With r2SCAN+rVV10, we obtain for Ba4S3 (R-3m) a dNN(Ba–S) of 3.13 Å.
With DFT (r2SCAN), we obtain for majindeite (Mg2Mo3O8) a dNN(Mo–O) of 1.95 Å and a dNN(Mg–O) of 1.96 Å.
With DFT (r2SCAN), we obtain for Pd3As (I-4) a dNN(Pd–As) of 2.47 Å.
Calculations on Sr2CuAg (R3m) with r2SCAN+rVV10 yield a dNN(Cu–Ag) of 2.58 Å, a dNN(Sr–Ag) of 3.26 Å and a dNN(Sr–Cu) of 3.26 Å.
With DFT (r2SCAN), we obtain for aluminium oxide (Al2O3) (Pna21) a dNN(Al–O) of 1.74 Å.
Calculations on Rb3Mg2Br7 (Cmmm) with r2SCAN+rVV10 yield a dNN(Mg–Br) of 2.60 Å and a dNN(Rb–Br) of 3.52 Å.
Calculations on Ag2FeF6 (C2/m) with DFT (r2SCAN) yield a dNN(Fe–F) of 1.89 Å and a dNN(Ag–F) of 2.26 Å.
Calculations on CuGePS (R3m) with DFT (r2SCAN) yield a dNN(Ge–S) of 2.21 Å and a dNN(Cu–P) of 2.22 Å.
With r2SCAN+U, we obtain for In2VO5 (Pna21) a dNN(V–O) of 1.74 Å and a dNN(In–O) of 2.11 Å.
With DFT (r2SCAN), we obtain for monoclinic tungstic oxide (P21/c) a dNN(W–O) of 1.76 Å.
Calculations on La3V2N6 (I4/mmm) with DFT (r2SCAN) yield a dNN(V–N) of 1.79 Å and a dNN(La–N) of 2.60 Å.
With DFT (r2SCAN), we obtain for BaCu(SeO3)2 (Pmn21) a dNN(Se–O) of 1.67 Å, a dNN(Cu–O) of 1.93 Å and a dNN(Ba–O) of 2.77 Å.
With DFT (r2SCAN), we obtain for indium(III) nitride (InN) a dNN(In–N) of 2.16 Å.
With DFT (r2SCAN), we obtain for Be2SnGeP4 (I-4) a dNN(Be–P) of 2.18 Å, a dNN(Ge–P) of 2.35 Å and a dNN(Sn–P) of 2.49 Å.
With r2SCAN+rVV10, we obtain for manganese diselenide (MnSe2) (R-3m) a dNN(Mn–Se) of 2.48 Å.
Calculations on Sc4GeSe3 (I4/mmm) with DFT (r2SCAN) yield a dNN(Sc–Ge) of 2.64 Å and a dNN(Sc–Se) of 2.73 Å.